Q: What does r²SCAN, from the optical spectrum give for rhombohedral Sr2Mg3Al (R-3m, rhombohedral)?
A: The ωp,intra is 4.33 eV.